[HSE06 hybrid DFT] 4H-silicon carbide in P6₃mc, #186, As-Sc pair (As_Si–Sc_Si), 4H polytype, charge +1, spin 1/2, on the hexagonal site of Si and the quasi-cubic site of Si, about Cs symmetry, nucleus: Sc with 5 C at 2.09 to 2.89 Å, part of the defect, 2.16 Å from the atom with the most spin: net spin on the atom (in its Voronoi cell) = 0.100 electrons, net s spin on the atom (in its PAW sphere) = 0.006 electrons, net p spin on the atom (in its PAW sphere) = 0.031 electrons, net d spin on the atom (in its PAW sphere) = 0.095 electrons
[r2SCAN ΔSCF on r2SCAN+rVV10 geometries] bare θ-TaN(0001), ending in Ta, Mo atom (in ClMo; bonded to Cl, and to 3 Ta of the surface) of reacted MoO2Cl2 (split into ClMo (on Ta), 2 × O (on Ta) and Cl (on Ta)), at a coverage of 1.12/nm² (remark: its lab check passed, but had no case like this; the surface is metastable, as it has a lower form; its calibration, in a metal, may not carry over; other products may be lower; less sure for a transition metal in a compound): core-level Mo 3d5/2 binding energy (from the Fermi level, calibrated to one measured line) = 227.06 eV
[r2SCAN on HSE06 geometries] α-Al2O3 in R-3c, La on Al's site next to Y on Al's site, charge +2, spin 1, about C1 symmetry, nucleus: O with 3 Al at 1.87 to 2.01 Å and 1 O at 2.11 Å, with the most spin: quadrupole coupling eQVzz/h of ¹⁷O = -8.10 MHz, net spin on the atom (in its Voronoi cell) = 0.515 electrons
[r2SCAN meta-GGA] amorphous oxide with a metal composition of In:Ga:Zn = 1:3:2, Ga atom (bonded to 4 O; 2.64 Å from the defect) at an O vacancy (charge +2; the missing O was bonded to 2 Ga and 1 Zn; nearest metals Ga at 1.9 Å, Zn at 2.1 Å, Ga at 2.6 Å, Ga at 3.2 Å and Zn at 3.3 Å) (remark: not checked against measurements; a learned potential made the glass; without the cell's charged background, about 0.2 eV higher per unit of positive charge; with the core hole its sign may differ): initial-state Ga 1s binding-energy shift (relative to its element's mean in the defect-free film) = 0.06 eV, initial-state Ga 1s binding-energy shift (relative to the same atom without the defect) = 0.14 eV
[ωB97M-V/C-PCM//B3LYP-D4] Zr-O bond breaking by HF₂⁻(aq) in ZrO₂ modeled as a ZrF₃-OZr(OH)₃ cluster, microsolvated by 3 extra waters, 1 mol/L etchant, metal binds the entering ligand first (remark: this method missed its lab check; the metal has fewer neighbors than in many solids, so may react far more easily than its film; the metal may hold too few waters; ωB97M-V's barriers on metals are below measured ones; forms with a further bridge, which can be much lower, were left out): log10 of the Eyring rate per bond in s⁻¹ (25 °C, 1 mol/L of etchant) = 4.7
[r2SCAN on r2SCAN+rVV10 geometries] amorphous InGaZnO4 with 6.9 OH per nm², surface Zn atom (bonded to 4 O; 2.6 Å below the adsorbate-free surface's top heavy atom) beside intact adsorbed (3-dimethylaminopropyl)dimethylindium, coverage 0.86 per nm² (remark: one small patch, and a learned potential made the glass; the surface is metastable, as it has a lower form; partly dissociated, with a bond stretched by over 18%; a bond of the surface opens): Bader charge of Zn (ground state) = 1.30 e, Bader charge of Zn (with the core hole, counting its charge) = 1.90 e
[r2SCAN on r2SCAN+rVV10 geometries] (101) face of alpha-cristobalite SiO₂ carrying 4.9 hydroxyls per square nanometre as single silanols, In atom (bonded to 3 Br, and to O of the surface) of intact adsorbed InBr3, at a coverage of 0.61/nm²: Bader charge of In (ground state) = 1.51 e, Bader charge of In (with the core hole, counting its charge) = 1.82 e, adsorbate's gain of Bader electrons with the core hole (which overstates the charge transfer) = 0.10
[r2SCAN meta-GGA] an extra Mo atom in amorphous SrTiO3, mean over cells' lowest sites (remark: not checked against measurements; a learned potential made the glass): transition level above valence band (+6/+5) = 1.06 eV, transition level above valence band (+5/+4) = 1.61 eV, transition level above valence band (+4/+3) = 2.13 eV, transition level above valence band (+3/0) = 2.86 eV
[optB88-vdW//rev-vdW-DF2] Hf(NH₂)I₄(ads) → Hf(NH₂)I₃(ads) + I(ads) on HfN(100) with mixed Hf/N termination (remark: this method puts whole depositions too far uphill): reaction energy (each species adsorbed separately) = -0.92 eV
[PBEsol on rescaled r2SCAN geometries] orthorhombic TiSi₂ (titanium disilicide) in Cmcm, #63, P interstitial, host Si forced off its site and replaced there by P, exposed to 1 bar PH₃ + 1 bar H₂, compound formation suppressed (remark: not checked against measurements; the lowest interstitial has a host atom off its site, which may take a high barrier to reach; in the undisturbed crystal it would dissolve less, bind to vacancies more strongly and perhaps move faster): log10 of the solubility in P atoms per host atom (100 °C) = -56.0, log10 of the solubility in P atoms per host atom (400 °C) = -30.6, log10 of the solubility in P atoms per host atom (800 °C) = -18.6
[RPBE + harmonic transition-state theory on rescaled rev-vdW-DF2 geometries and vibrations] outward N diffusion at IrAl(110) (Al/Ir termination), most weakly bound atom of a 5.9 atoms/nm² N adlayer (3 per cell), the rest remaining adsorbed, from its most stable site at a depth of 2.15–4.3 Å to its most stable subsurface site within 2.15 Å of the surface (remark: not checked against measurements; the layer reconstructs the surface, and other reconstructions may be lower; a whole plane shifted sideways, so it may depend on the slab's size): log10 of the rate constant in s⁻¹ (200 °C) = 3.2, log10 of the rate constant in s⁻¹ (300 °C) = 4.9, log10 of the rate constant in s⁻¹ (400 °C) = 6.1
[r2SCAN meta-GGA] amorphous oxide with a metal composition of In:Ga:Zn = 10:1:1, Ga atom (bonded to 4 O; 2.89 Å from the defect) at an O vacancy holding two H (charge 0; as two H on metals; the missing O was bonded to 2 In and 1 Ga; nearest metals In at 1.8 Å, In at 2.1 Å, Ga at 2.9 Å, In at 3.2 Å and In at 3.5 Å) (remark: not checked against measurements; a learned potential made the glass; with the core hole its sign may differ): initial-state Ga 1s binding-energy shift (relative to its element's mean in the defect-free film) = 0.33 eV, initial-state Ga 1s binding-energy shift (relative to the same atom without the defect) = 0.28 eV
[r2SCAN meta-GGA] cubic Cu (copper) in Fm3̄m, #225, cleavage through a sheet of V on Cu sites in the (111) plane, Γ_V = 4.52 nm⁻² (1 per 4 primitive 2D cells), cell charge q = 0, cleaved between atomic planes spaced by 2.06 Å (remark: not checked against measurements; the guest has several magnetic states, and may not be in the lowest): relative change in the peak traction (from the pure crystal's) = 3.9 %
[B3LYP-D4/C-PCM] reaction intermediate for Al–O bond cleavage by F⁻ in AlCl₂(H₂O)-OAl(OH)₂(H₂O) (Al₂O₃ cluster model) in aqueous solution, 3 further explicit waters, etchant at 1 mol/L, a path on which the metal first binds the new group; at this point: with the bond whole and a new group other than water on the metal: Al-O distance (bond to the leaving group) = 1.930 Å, Al-F distance (new bond) = 1.779 Å, angle between the new bond and the bond to the leaving group = 89 degrees
[RPBE//rev-vdW-DF2] bond scission in adsorbed CH₃CCH₂ yielding CH₃CCH* + H* on the Ni/Si termination of NiSi(010) (Miller indices for b < a < c) (remark: not checked against measurements): reaction energy (each species adsorbed separately) = -0.18 eV
[DD-r2SCAN + one-dimensional multiphonon theory with HSE06 coupling] cassiterite (stannic oxide), vanadium atom occupying a Sn lattice site, N↑ − N↓ equivalent to 1 μB at q = +2 and 0 μB at q = +1 (remark: from an extrapolated curve; such values missed their lab check badly, and real capture can be far faster): direct multiphonon capture cross-section at 300 K (hole capture at charge +1) = 3.7e-18 cm²
[RPBE//r2SCAN+rVV10] SnF₄(001), reaction SnH2* + F* + H2(g) → SnH3* + HF(g) at a top Sn atom (originally bonded to 6 F), in-plane supercell area: 1.65 nm2 (remark: not checked against measurements; a state may be metastable): reaction energy of the ligand's uptake = 0.72 eV
[harmonic transition-state theory on r2SCAN+rVV10//rev-vdW-DF2] the reaction NiCp(NO)* → Ni(cyclo[CCHCHCHCH])(NO)* + H* on Al/Ni-terminated NiAl(110) precovered with 3.0 (Cp) per nm², 1.64 nm² cell (remark: the same calculation in rev-vdW-DF2 missed its lab check on clean surfaces' barriers; may be too fast, as any rise to the separated fragments isn't counted): log10 of the forward rate constant in s⁻¹ (200 °C) = -5.3, log10 of the forward rate constant in s⁻¹ (300 °C) = -2.1, log10 of the forward rate constant in s⁻¹ (400 °C) = 0.1
[rev-vdW-DF2] the reaction Si3H8* → SiH3SiH2* + SiH3* on Si-terminated Mo3Si(110) precovered with 14.8 F per nm², 1.35 nm² cell (remark: this method missed its lab check on clean surfaces' barriers; the layer has a lower arrangement that the search missed; the surface itself rearranges; counts from the reactant's rearranged layer; the top may be too high, as its layer is in a higher form than the reactant's; may include a further rebuilding of the surface; the barrier may be too low, as DFT didn't follow the whole path; an earlier saddle may be higher): energy of the transition state relative to the gas-phase reactant = 2.64 eV
[HSE06 ΔSCF on r2SCAN+rVV10 geometries] hydroxylated (1̄11) surface of monoclinic HfO₂ with 2.3 terminal and 2.3 bridging OH groups per nm², surface Hf atom (bonded to 6 O, and to Cl of the adsorbate; 1.6 Å below the adsorbate-free surface's top heavy atom; one of 2 alike) beside intact adsorbed SOCl2, at a coverage of 0.76/nm² (remark: its lab check passed, but had no case like this; partly dissociated, with a bond stretched by over 18%; at best metastable, as a reacted form is lower; less sure for a transition metal in a compound): core-level Hf 4f7/2 binding-energy shift (relative to the substrate's own line) = 0.20 eV
[r2SCAN-D4//ωB97X-D3(BJ)] gas-phase dissociative electron attachment e⁻ + RuH(hfac)(CO)2 → RuH(hfac)(CO)⁻ + CO, hfac: hexafluoroacetylacetonato (remark: not checked against measurements): thermochemical threshold energy at 0 K = 0.03 eV
[GGA-PBEsol] β-Si3N4(0001) with 6.0 NH2 and 6.0 NH per nm², band of the antisymmetric N-H stretch of NH2 bonded to Hf (the higher in wavenumber of 2 such; one mode per cell) at the reacting site after the step N-HfCl2(NH2)* + NH3 → N-HfCl(NH2)2* + HCl (earlier: HfCl4 binds at N-H and loses Cl as HCl, then NH3 replaces the grafted group's Cl with NH2, releasing HCl), 1.5 nm² cell (remark: not checked against measurements; the product may have lower forms; rough, from few k-points): infrared intensity (per cell, summed over both in-plane directions) = 1.0 km/mol
[r2SCAN-D4/SMD//B3LYP-D4] H₂O₂ oxidation of the Si-H bond in SiH₂(NH₂)-H, a cluster model of hydrogen-rich nitride or polysilazane, in water, stepwise oxidation mechanism, 3 additional explicit waters, etchant concentration 1 mol/L (remark: this method missed its lab check; probably overstates the barrier, as another protonated group would leave first): Gibbs energy barrier at 25 °C (largest rise from the reactants or any minimum reached first) = 74.2 kJ/mol, log10 of the Eyring rate per bond in s⁻¹ (25 °C, 1 mol/L of etchant) = -0.2
[transition-state theory with Eckart tunneling on PW6B95-D3(BJ)//ωB97X-D3(BJ)] the gas-phase insertion SiHCl3 + SiHCl → SiHCl2SiHCl2 (remark: the same calculation in ωB97M-V missed its lab check on rates; may be far slower at low pressure): log10 of the rate constant in cm³ molecule⁻¹ s⁻¹ (100 °C, high-pressure limit) = -14.3, log10 of the rate constant in cm³ molecule⁻¹ s⁻¹ (200 °C, high-pressure limit) = -14.3, log10 of the rate constant in cm³ molecule⁻¹ s⁻¹ (300 °C, high-pressure limit) = -14.3, log10 of the rate constant in cm³ molecule⁻¹ s⁻¹ (400 °C, high-pressure limit) = -14.3